DFT results

We ran HSE12 on ordered Ba0.5Ca0.5Cu2Si2N (Cmmm) and found that its density of states within about 0.4 eV of the Fermi energy is 0.228 states/eV per atom and its maximum zone-centre phonon frequency ω_max of the modelled cell is 993.8 cm^-1.
When ZrPtNi4 (F-43m) is calculated with DFT (LDA), the mean atomic volume is 12.2 Å³/atom.